compound, symmetry, case, experiment, functional, remark, highest Γ-point phonon frequency [cm-1]
SnHg3SeTe3, P4/mmm, on the lattice of Pb3SnSeTe3, -, PET-OMAD-S (machine-learned potential), without LO-TO splitting, 99
GaAg2BSSe3, P1, -, -, DFT (PBEsol), without LO-TO splitting, 602
ZnTiN2, I-42d, -, -, PET-MAD-S 1.6 (machine-learned potential), without LO-TO splitting, 706
PdMgSrGe2, I-4m2, +1.5% shear strain between [100] and [001], -, r2SCAN meta-GGA, without LO-TO splitting, 282
Cd4SSe2Te, P-4m2, -, -, DFT (PBEsol), without LO-TO splitting, 250
ZnLaAs, P6_3/mmc, -, -, r2SCAN meta-GGA, without LO-TO splitting, 240
ZnHg2Cu3, P-3m1, -, -, HSE06 hybrid DFT, without LO-TO splitting, 163
BaO3, Aea2, at 2.5 GPa, -, DFT (PBEsol), without LO-TO splitting, 926
GeCu2O4, Fddd, -1% biaxial strain in the (110) plane, -, r2SCAN meta-GGA, without LO-TO splitting, 782
CoPt2Cu, P4/mmm, -, -, HSE06 hybrid DFT, without LO-TO splitting, 232
Rh2Ta, Cmmm, -, -, DFT (PBEsol), without LO-TO splitting, 237
NiPd2Ge4, R-3m, -, -, HSE06 hybrid DFT, without LO-TO splitting, 290
BiCaS3, C2/m, -, -, PET-OMAD-S (machine-learned potential), without LO-TO splitting, 382
Mg2V3O8, P63mc, -, -, DFT (PBEsol), "doubtful: the cells may differ in a second way, such as a distortion that only some of them made, so their differences needn't come from the stated change; without LO-TO splitting", 777
Sc2RuPd, P4/mmm, -, -, DFT (PBEsol), without LO-TO splitting, 325
γ-GaSe, R3m, +2% uniaxial strain along [1-100], "unstrained GaSe (γ, R3m): highest zone-centre phonon = 307.4 cm⁻¹ (single crystal, 298 K, A1 mode, Raman scattering)", DFT-LDA, without LO-TO splitting, 308
CuTiF6, Fm-3m, -, -, SevenNet-0 (machine-learned potential), without LO-TO splitting, 616
HgNi4Sb, C2/m, -, -, r2SCAN meta-GGA, without LO-TO splitting, 222
AgCd2Y3, P4/mmm, -, -, DFT (PBEsol), without LO-TO splitting, 146
ordered Ga0.75Al0.25As0.25Sb0.75, Pmm2, -, -, r2SCAN meta-GGA, without LO-TO splitting, 335
NbSrNO2, P4mm, -, -, DFT (PBEsol), without LO-TO splitting, 781
Tl2CaO2, R-3m, -, -, PET-OMAD-S+D3(BJ) (machine-learned potential), without LO-TO splitting, 450
Sn2ZnC3N6, C2/m, at 16 GPa, -, HSE06 hybrid DFT, without LO-TO splitting, 2092
B6Sb5P, P31m, -, -, DFT (PBEsol), without LO-TO splitting, 695